First-principles data

With HSE, we obtain for a (110)-oriented IrAgCs₂Cl₆ surface in Fm-3m (d_slab = 14.2 Å) a theoretical E_gap of 1.82 eV.
Calculations on Sn on the Ga site (SnGa) in GaRh₂LaGe in I4mm (sublattice concentration 1/5) with r²SCAN yield a unit-cell edge length a of 4.256 Å, a lattice parameter c of 10.56 Å, a mean distance between the dopant and its 5 nearest neighbours of 2.636 Å and a change in cell volume per atom of 1.760 %.
With WC, we obtain for a (110)-oriented WTiB₂ surface in Amm2 (d_slab = 5.5 Å) a mean density of states in a window of roughly ±0.2 eV centred on EF of 0.542 states/eV per atom.
With r²SCAN, we obtain for Ti on the Zr site (TiZr) in ZrHfSbAs in P6₃mc (sublattice concentration 1/8) a ΔE_sub of 0.72 eV.